We ran r²SCAN ΔSCF on r²SCAN+rVV10 geometries on an F atom (bonded to Si; F-Si 1.64 Å) of intact adsorbed SiF4 on hydroxylated monoclinic HfO$_2$(001) surface (7.6 bridging OH/nm²) (adsorption density 0.95 nm⁻²) (remark: not checked against measurements) and found that its F 1s binding energy shift relative to F bonded to Si in gas-phase SiF$_4$ is -3.89 eV, its initial-state contribution to the F 1s core-level shift relative to F bonded to Si in gas-phase SiF$_4$ is -2.23 eV and its core-hole screening part of the F 1s CLS relative to F bonded to Si in an isolated SiF$_4$ molecule is -1.66 eV.